Calculated properties

Task: estimate the r2SCAN+rVV10 result for the reaction O-SiMe2(NMe2)* + N2O → O-SiMe(NMe2)(OMe)* + N2 (oxidant's insertion; following O-H* + SiMe2(NMe2)2 → O-SiMe2(NMe2)* + HNMe2; the grafted Si is bonded to one O of the surface) on α-cristobalite SiO2(101) with single silanols (one OH per surface Si) at 4.9 per nm² (A = 1.63 nm² per surface cell).
Answer: formed Si-O bond length in the final state (FS) 1.63 angstrom and formed C-O bond length in the final state (FS) 1.42 angstrom